Calculated properties

Within HSE06 hybrid DFT, substitutional N on the As site paired with a Ga vacancy defect in zinc blende AsGa (F-43m, No. 216) (charge -1, spin 1, about Cs symmetry, nucleus: As with 3 Ga at 2.44 to 2.47 Å, 3.61 Å from the atom with the most spin) is found to have an eQV_zz/h at the ⁷⁵As nucleus of 54.6 MHz, an asymmetry of the EFG tensor of 0.35, an integrated spin magnetization in the atom's Voronoi volume of 0.290 electrons, a s-projected spin magnetization within the atom's PAW sphere of 0.026 electrons, a l = 1 component of the spin population in the atom's PAW sphere of 0.143 electrons and a Nd↑ − Nd↓ in the atom's PAW sphere of 0.001 electrons.
Substitutional As on the Si site paired with substitutional F on the O site in α-quartz O₂Si (P3₂21, No. 154) (charge +1, spin 1/2, about C1 symmetry, nucleus: As with 3 O at 1.69 to 1.72 Å, part of the defect and with the most spin) was studied in HSE06 hybrid DFT (remark: this charge is never the stable one), where its eQV_zz/h at the ⁷⁵As nucleus equals -34.3 MHz, its asymmetry of the EFG tensor equals 0.89, its integrated spin magnetization in the atom's Voronoi volume equals 0.405 electrons, its s-projected spin magnetization within the atom's PAW sphere equals 0.143 electrons, its l = 1 component of the spin population in the atom's PAW sphere equals 0.150 electrons and its Nd↑ − Nd↓ in the atom's PAW sphere equals 0.008 electrons.